Within HSE06 hybrid DFT, Mg<sub>2</sub>Zn<sub>4</sub>GeO<sub>8</sub> [I4/mmm, no. 139] (remark: doubtful: it includes the strain energy of another functional's geometry) is found to have a mixing enthalpy with respect to Fm-3m Mg<sub>6</sub>GeO<sub>8</sub> and Fm-3m Zn<sub>6</sub>GeO<sub>8</sub> of -2.300 meV/atom.